[rev-vdW-DF2] β-Si3N4(0001) with 6.0 NH2/nm² and 6.0 NH/nm², band of the Si-N stretch of NH bonded to Hf and Si (one mode per cell) at the reacting site after the step N-Hf(NH2)(NEtMe)2* + NH3 → N-Hf(NH2)2(NEtMe)* + HNEtMe (earlier: Hf(NEtMe)4 binds at N-H and loses NEtMe as HNEtMe, then NH3 replaces the grafted group's NEtMe with NH2, releasing HNEtMe), supercell cross-section 1.5 nm² (remark: such values missed their lab check in r2SCAN+rVV10; the product may have lower forms): harmonic wavenumber = 859 cm-1